Calculated properties

| formula | space group | case | functional | result |
|---|---|---|---|---|
| Al1 Fe14 Sn1 | #65 | +2% (010) biaxial strain, out-of-plane dimension fixed | HSE06 | net magnetic moment 2.39 μB per atom |
| Ga3 O14 Sb1 Si2 Sr3 | #150 | - | PBEsol | volume 13.1 Å³ per atom |